Calculated properties

r²SCAN gives the (14$\bar{5}$0) facet of rhombohedral ZnGa$_2$O$_4$ [R$\bar{3}$] a surface energy σ of 1.3 J/m².
GGA-PBEsol gives the (1 1 2) facet of tetragonal Mo$_2$TcGe [P4$_2$/mmc] a surface energy σ of 2.5 J/m².